Calculated properties

r²SCAN+rVV10 predicts that Sn5AsSe4 (I4/m) has a ρλ along the worst axis of 27.9 ×10⁻¹⁶ Ω m². r²SCAN predicts that orthorhombic AcOsH5 (#63) has a computed bandgap of 1.81 eV. r²SCAN+rVV10 gives orthorhombic BaLaAgTe3 (#63) an average partial charge on silver by Bader partitioning of 0.00 e, an average partial charge on barium by Bader partitioning of 1.43 e, an average partial charge on lanthanum by Bader partitioning of 1.73 e and an average partial charge on tellurium by Bader partitioning of -1.05 e. r²SCAN+rVV10 gives monoclinic BiCuSe3 (#12) a main component Vzz of the EFG tensor at Bi of -13.9 ×10²¹ V/m², a Bi-site field-gradient asymmetry parameter of 0.91, a Bi quadrupolar coupling magnitude of 142 MHz, a frequency of the uppermost Bi NQR line of 22.0 MHz, a main component Vzz of the EFG tensor at Cu of -2.82 ×10²¹ V/m² and a Cu-site field-gradient asymmetry parameter of 0.29.